D019 Ni$_{3}$Sn(0001) slab, film 8.4 angstroms in thickness / DFT (PBEsol) / surface formation energy 1.67 J m-2
WCu(1 1 0) slab (P4/mmm, #123), film 7.5 angstroms in thickness / DFT (PBE) / average nearest-neighbor distance ⟨d$_{NN}$⟩ 2.573 Å / slab thickness d between the centres of the outermost atoms 5.503 Å / shortest interatomic contact 2.536 Å
In$_{2}$Al$_{2}$PAs$_{3}$ (Pmm2, #25) / DFT (PBEsol) / volume per atom 24.7 Å3/atom
Mg2SiGeO6 (R3) / MS2 (remark: doubtful: it includes the strain energy of another functional's geometry) / formation energy referenced to the R32 phases of MgGeO$_{3}$ and MgSiO$_{3}$ -1.356 meV per atom
H$_{4}$PF (P6$_{3}$mc, #186), O$_{F}$ defect, 1/6 substitution / DFT (LDA) / net spin magnetic moment per cell 1 μ_B / highest spin magnetic moment among all atomic sites 0.962 μ_B
LuF3 (P-3m1), (10-10) surface, 6.7 Å film / PET-OMAD-S (machine-learned potential) / surface formation energy 0.28 J m-2
2H-indium arsenide(10$\bar{1}$0) slab, film 7.5 angstroms in thickness / WC / CBM depth below vacuum 4.01 eV [measured: InAs (phase not stated): electron affinity 4.9 eV (vacuum-cleaved surface)]
orthorhombic platinum silicide(0 0 1) slab, film 14.8 angstroms in thickness / DFT (PBEsol) / average DOS within approximately ±0.2 eV of the Fermi level 0.345 states/eV per atom
β-silicon nitride(0001) slab, film 5.8 angstroms in thickness / DFT (r2SCAN) / surface formation energy 2.91 J m-2 [measured: Si3N4 (phase not stated): mean surface energy 1.8 J/m² (powder, clean, not oxidised)]
MgPbO$_{2}$ (P4/nmm, #129), neutral Mg$_{Pb}$ defect, simulation box of 32 atoms / hybrid DFT (HSE06) / calculated maximum gap around the Fermi energy 3.096 eV / calculated electronic gap between occupied and empty levels 3.096 eV
CSi$_{3}$(11$\bar{2}$0) slab (P3m1, #156), film 3.4 angstroms in thickness / MACE-MPA-0 (machine-learned potential) / surface formation energy 0.77 J m-2
Nb$_{2}$CO(11$\bar{2}$0) slab (P$\bar{6}$m2, #187), film 6.0 angstroms in thickness / DFT (LDA) / average DOS within approximately ±0.2 eV of the Fermi level 0.719 states/eV per atom
In$_{2}$GaAl$_{3}$P$_{5}$N (P31m, #157) / DFT (PBEsol) (remark: doubtful: it includes the strain energy of another functional's geometry) / heat of formation -0.41 eV per atom
Cs$_{6}$KRbBr$_{4}$I$_{4}$ (C2/m, #12) / DFT (PBEsol) / heat of formation -1.78 eV per atom
HfZr$_{3}$N$_{4}$ (Pm$\bar{3}$m, #221), Ta$_{Hf}$ defect, 1/4 substitution / DFT (r2SCAN) / average DOS within approximately ±0.4 eV of the Fermi level 0.296 states/eV per atom
δ-titanium nitride(0 0 1) slab, film 8.5 angstroms in thickness / DFT (PBE) / average nearest-neighbor distance ⟨d$_{NN}$⟩ 2.047 Å / slab thickness d between the centres of the outermost atoms 6.462 Å / shortest interatomic contact 1.974 Å
zincblende copper(I) chloride(1 1 0) slab, film 9.6 angstroms in thickness / GLLB-SC (remark: doubtful: the cells may differ in a second way, such as a distortion that only some of them made, so their differences needn't come from the stated change) / calculated energy band gap 2.90 eV [measured: bulk CuCl (F-43m): band gap 3.4 eV (direct)]
In$_{2}$AlN$_{3}$ (P3m1, #156), Sn$_{Al}$ defect (site 2 of 2), 1/6 substitution / DFT (PBE) / calculated electronic gap between occupied and empty levels 0.000 eV
GaScN$_{2}$(11$\bar{2}$0) slab (R3m, #160), film 9.9 angstroms in thickness / DFT (PBE) / CBM depth below vacuum 2.53 eV
Ge2SiC (P3m1), (11-20) surface, 5.3 Å film / DFT (PBEsol) (remark: doubtful) / average DOS within approximately ±0.2 eV of the Fermi level 0.199 states/eV per atom
FeCo$_{2}$(0 0 1) slab (I4/mmm, #139), film 21.3 angstroms in thickness / DFT (PBE) / vacuum work function 4.56 eV
Nb2CN (Pm), W substituting for Nb (site 5 of 8), 1 in 16 / DFT (PBEsol) (remark: doubtful: the cells may differ in a second way, such as a distortion that only some of them made, so their differences needn't come from the stated change) / average DOS within approximately ±0.4 eV of the Fermi level 0.384 states/eV per atom
TiV$_{2}$MoO$_{8}$ (P$\bar{1}$, #2) / r2SCAN+rVV10 / average DOS within approximately ±0.4 eV of the Fermi level 0.384 states/eV per atom / DOS spin polarization near E$_{F}$ 88.56 % / highest spin magnetic moment among all atomic sites 1.151 μ_B
AlBP$_{2}$(11$\bar{2}$0) slab (P3m1, #156), film 7.0 angstroms in thickness / DFT (PBEsol) / CBM depth below vacuum 4.13 eV